Calculated properties

formula  symmetry  functional  result
Rb2HfTeO6  No. 225  r2SCAN + SOC  valence split off energy 0.018 eV; valence spin splitting 0.00 meV; valence spin splitting coefficient α 0.00 eV Å; conduction spin splitting 0.00 meV; conduction spin splitting coefficient α 0.00 eV Å
SrTiF6  No. 225  r2SCAN + SOC  valence split off energy 0.032 eV; valence spin splitting 0.00 meV; valence spin splitting coefficient α 0.00 eV Å; conduction split off energy 0.037 eV; conduction spin splitting 0.00 meV
Cs2RbAlCl6  No. 225  r2SCAN + SOC  valence split off energy 0.065 eV; valence spin splitting 0.00 meV; valence spin splitting coefficient α 0.00 eV Å; conduction spin splitting 0.00 meV; conduction spin splitting coefficient α 0.00 eV Å
Li2HgSiTe4  No. 121  r2SCAN + SOC  valence split off energy 0.80 eV; valence spin splitting 6 meV; valence spin splitting coefficient α 0.31 eV Å; conduction spin splitting 0.00 meV; conduction spin splitting coefficient α 0.25 eV Å
KBaCoH6  No. 216  r2SCAN + SOC  valence split off energy 0.084 eV; valence spin splitting 0.00 meV; conduction spin splitting 0.00 meV
BaMgCdAs2  No. 156  r2SCAN + SOC  valence split off energy 0.28 eV; valence spin splitting 0.00 meV; conduction spin splitting 0.00 meV; conduction spin splitting coefficient α 0.12 eV Å
BaSr5Te6  No. 12  r2SCAN + SOC  valence split off energy 0.84 eV; valence spin splitting 0.00 meV; valence spin splitting coefficient α 0.00 eV Å; conduction spin splitting 0.00 meV; conduction spin splitting coefficient α 0.00 eV Å
Ba2SrO3  No. 164  r2SCAN + SOC  valence split off energy 0.21 eV; valence spin splitting 0.00 meV; valence spin splitting coefficient α 0.00 eV Å; conduction spin splitting 0.00 meV; conduction spin splitting coefficient α 0.00 eV Å
Fr2NiH6  Fm-3m  r2SCAN + SOC  valence split off energy 0.094 eV; valence spin splitting 0.00 meV; valence spin splitting coefficient α 0.00 eV Å; conduction spin splitting 0.00 meV; conduction spin splitting coefficient α 0.00 eV Å
CsAg3HfS4  No. 215  r2SCAN + SOC  valence split off energy 0.072 eV; valence spin splitting 0.00 meV; conduction spin splitting 0.00 meV
Li2Ba2SbAs  No. 187  r2SCAN + SOC  valence split off energy 0.47 eV; valence spin splitting 0.00 meV; conduction spin splitting 0.00 meV
TiMnCoSi  No. 216  r2SCAN + SOC  valence split off energy 0.021 eV; valence spin splitting 0.00 meV; conduction spin splitting 0.00 meV